{"formula": "hexagonal titanium aluminum carbide 312 (101̄0)", "sg": "P6₃/mmc", "xc": "r²SCAN", "surface energy per unit area [J/m2]": 2.15}
{"formula": "cubic Ba₂Al₃O₆", "sg": "I4̄3m", "xc": "r²SCAN", "G [GPa]": 41, "tensile modulus [GPa]": 98}
{"formula": "CaCu4Al", "sg": "Cmmm", "case": "(010) surface", "xc": "r²SCAN", "surface energy per unit area [J/m2]": 1.28}
{"formula": "PbSnP4N8", "sg": "Pc", "xc": "r2SCAN+rVV10", "tensile modulus [GPa]": 170}
{"formula": "Zr15Ag2Hg2Sb", "sg": "P42/m", "case": "(130) surface", "xc": "r2SCAN+rVV10", "surface energy per unit area [J/m2]": 2.02}
{"formula": "rhombohedral Co₃Mn₄O₁₄", "sg": "R3", "xc": "r2SCAN+U+rVV10", "ρ_calc [g/cm³]": 4.80, "decomposition energy ΔEd (compound minus competing phases) [meV atom⁻¹]": 134}
{"formula": "tetragonal CaPt₂Al₂", "sg": "I4/mmm", "xc": "r²SCAN", "ρ_calc [g/cm³]": 8.59, "decomposition energy ΔEd (compound minus competing phases) [meV atom⁻¹]": -23, "E_coh [eV/atom]": 5.23, "density of states at the Fermi level [per eV per atom]": 0.39}
{"formula": "monoclinic LuTa₂C₃", "sg": "C2/m", "xc": "r²SCAN", "volume [Å³ per atom]": 11.9}